We ran DFT-r2SCAN on a carbon substitutional on oxygen (C$_\text{O}$) (next to 1 Ta) in Ba$_{4}$CaTa$_{3}$O$_{12}$ in Im$\bar{3}$m, cubic (C doping level: 4.17%) and found that its average nearest-neighbor distance at the doped site is 1.902 angstrom and its relative change in volume per atom is 3.164 %. When a freestanding sheet of CaSb$_{2}$F$_{12}$ in P$\bar{1}$, triclinic (number of layers: 2) is calculated with HSE06+D3, the IP is 12.56 eV. We ran DFT-PBEsol on an iridium substitutional on tungsten (Ir$_\text{W}$) (site 2 of 2) in monoclinic tungsten trioxide in P2$_{1}$/c, monoclinic (1/8 substitution) and found that its lattice parameter a is 7.527 angstrom, its b-axis length is 7.562 angstrom, its lattice parameter c is 10.67 angstrom, its average distance from the dopant site to its 6 nearest neighbors is 1.890 angstrom and its relative change in volume per atom is -1.412 %. When a neutral vanadium interstitial in VSiC$_{2}$ in P3m1, trigonal (cell size N$_{atoms}$ = 48) is calculated with DFT-HSE06, the D(E) averaged from about 0.4 eV below to about 0.4 eV above E$_{F}$ is 0.258 states/eV per atom. When the (100) surface of Rb2MgCl2Br2 in I4/mmm (12.5 Å film) is calculated with vdW-DF-cx (remark: doubtful: it includes the strain energy of another functional's geometry), the surface energy γ is 0.36 J/m2. When Tl substituting for Al in AuAl in Pnma (25% Tl) is calculated with PBEsol+D3(BJ), the D(E) averaged from about 0.4 eV below to about 0.4 eV above E$_{F}$ is 0.266 states/eV per atom. When Zr$_{2}$Ta$_{3}$Si$_{4}$ in P2$_{1}$/c, monoclinic is calculated with DFT-r2SCAN, the lattice parameter a is 6.856 angstrom, the b-axis length is 6.850 angstrom and the lattice parameter c is 6.699 angstrom. We ran DFT-HSE06 on ZrTa$_{4}$Nb$_{3}$N$_{8}$ in P3m1, trigonal and found that its bulk modulus B is 350 GPa. We ran DFT-HSE06 on MgCd$_{2}$HgS$_{4}$ in Pm, monoclinic and found that its theoretical largest energy gap near the Fermi level is 2.069 eV and its theoretical HOMO-LUMO gap is 2.069 eV. We ran HSE06+D3(BJ) on a sheet of SbTeCl and found that its theoretical largest energy gap near the Fermi level is 2.135 eV and its theoretical HOMO-LUMO gap is 2.135 eV. We ran DFT-PBEsol on MgNi$_{4}$Ga$_{3}$ in R$\bar{3}$m, rhombohedral and found that its theoretical E$_{g}$ is 0.00 eV. When PuNiC$_{2}$ (010) in Amm2, orthorhombic (slab thickness = 6.8 Å) is calculated with rVV10, the magnetization M is 1.35 Bohr magnetons per atom. We ran DFT-r2SCAN on a (001) film of RhPt3In (about 8 Å thick ({110} on the underlying tetragonal axes), with Ga for the outermost In) and found that its work function is 5.21 eV. When CsCl-type GdCu (110) (slab thickness = 9.7 Å) is calculated with DFT-HSE06, the theoretical E$_{g}$ is 0.00 eV. When an antimony substitutional on tin (Sb$_\text{Sn}$) (site 3 of 4) in La$_{3}$Ru$_{2}$Sn$_{7}$ in P2/m, monoclinic (1/14 substitution) is calculated with DFT-r2SCAN, the substitutional energy is -0.29 eV. When Ca$_{3}$PtGa$_{3}$Sn$_{2}$ (10$\bar{1}$0) in P$\bar{6}$2m, hexagonal (slab thickness = 12.5 Å) is calculated with DFT-r2SCAN, the work function is 3.31 eV. We ran DFT-r2SCAN on an arsenic substitutional on tellurium (As$_\text{Te}$) (site 2 of 2) in CaAl$_{2}$Te$_{4}$ in Cccm, orthorhombic (1/16 substitution) and found that its lattice parameter a is 6.763 angstrom, its b-axis length is 11.47 angstrom, its lattice parameter c is 11.44 angstrom, its average distance from the dopant site to its 2 nearest neighbors is 2.429 angstrom and its relative change in volume per atom is -1.685 %. We ran DFT-HSE06 on Cd$_{3}$S$_{2}$Te (11$\bar{2}$0) in P3m1, trigonal (slab thickness = 6.4 Å) and found that its theoretical minimum direct energy gap is 2.409 eV. When Au$_{2}$GeSb (11$\bar{2}$0) in R$\bar{3}$m, rhombohedral (slab thickness = 5.9 Å) is calculated with DFT-r2SCAN, the work function is 4.75 eV. We ran SevenNet-0 (machine-learned potential) on CaLa2RhS5O in P1 and found that its heat of formation is -1.66 eV per atom. We ran r2SCAN+rVV10 on a silver substitutional on mercury (Ag$_\text{Hg}$) in MgHgTe$_{2}$ in Pmn2$_{1}$, orthorhombic (1/8 substitution) and found that its substitutional energy is 0.78 eV. When the (110) surface of ScCoCuIn in F-43m (8.8 Å film) is calculated with DFT-HSE06, the theoretical E$_{g}$ is 0.00 eV. When In$_{2}$PSb in I$\bar{4}$2d, tetragonal is calculated with DFT-HSE06, the theoretical E$_{g}$ is 0.72 eV. When neutral oxygen in an interstitial position (O$_\text{i}$) in Hf$_{2}$Zr$_{2}$TaS$_{10}$ in P$\bar{3}$m1, trigonal (cell size N$_{atoms}$ = 45) is calculated with HSE12, the D(E) averaged from about 0.4 eV below to about 0.4 eV above E$_{F}$ is 0.157 states/eV per atom.